With r²SCAN+rVV10 shifted to the HSE06 gap, we obtain for orthorhombic CsMgSbTe3 (#36) a zero-frequency electronic refractive index of 3.19, an optical dielectric constant of 10.2, a real part of the complex refractive index at 589 nm of 4.18, a long-wavelength birefringence of 0.501, an optical anisotropy Δn (589 nm) of 0.971 and a threshold energy for direct absorption of 1 per micrometer of 1.17 eV.

With r²SCAN+U shifted to the HSE06 gap, we obtain for BaCuCrF7 (Cc) a zero-frequency electronic refractive index of 1.55, an optical dielectric constant of 2.39, a real part of the complex refractive index at 589 nm of 1.56, a long-wavelength birefringence of 0.020, an optical anisotropy Δn (589 nm) of 0.020 and a V_d of 66.

Calculations on triclinic NaAg5Cl12 (sodium silver chloride) (#2) with r²SCAN+rVV10 shifted to the HSE06 gap yield a zero-frequency electronic refractive index of 3.00, an optical dielectric constant of 9.02, a real part of the complex refractive index at 589 nm of 2.42, a long-wavelength birefringence of 1.740, an optical anisotropy Δn (589 nm) of 0.861 and a threshold energy for direct absorption of 1 per micrometer of 0.67 eV.

With r²SCAN shifted to the HSE06 gap, we obtain for CaYAgSe3 (P21/m) a zero-frequency electronic refractive index of 2.59, an optical dielectric constant of 6.70, a real part of the complex refractive index at 589 nm of 2.84, a long-wavelength birefringence of 0.025, an optical anisotropy Δn (589 nm) of 0.050 and a threshold energy for direct absorption of 1 per micrometer of 2.23 eV.

With r²SCAN+rVV10 shifted to the HSE06 gap, we obtain for Ag3TaSe3S (R3m) a zero-frequency electronic refractive index of 2.39, an optical dielectric constant of 5.70, a real part of the complex refractive index at 589 nm of 2.57, a long-wavelength birefringence of 0.005, an optical anisotropy Δn (589 nm) of 0.011 and a threshold energy for direct absorption of 1 per micrometer of 3.01 eV.

With r²SCAN shifted to the HSE06 gap+SOC, we obtain for FrRb2At3 (P-3m1) a zero-frequency electronic refractive index of 1.82, an optical dielectric constant of 3.32, a real part of the complex refractive index at 589 nm of 1.90, a long-wavelength birefringence of 0.006, an optical anisotropy Δn (589 nm) of 0.008 and a V_d of 13.

Calculations on tetragonal CaLa2Ta2N6 (calcium lanthanum tantalum nitride) (#139) with r²SCAN shifted to the HSE06 gap yield a zero-frequency electronic refractive index of 2.98, an optical dielectric constant of 8.90, a real part of the complex refractive index at 589 nm of 3.16, a long-wavelength birefringence of 0.238, an optical anisotropy Δn (589 nm) of 0.079 and a threshold energy for direct absorption of 1 per micrometer of 1.57 eV.

With r²SCAN shifted to the HSE06 gap, we obtain for orthorhombic Tl2Cu2SnS4 (thallium copper tin sulfide) (#72) a zero-frequency electronic refractive index of 2.87, an optical dielectric constant of 8.24, a real part of the complex refractive index at 589 nm of 3.52, a long-wavelength birefringence of 0.075, an optical anisotropy Δn (589 nm) of 0.491 and a threshold energy for direct absorption of 1 per micrometer of 1.68 eV.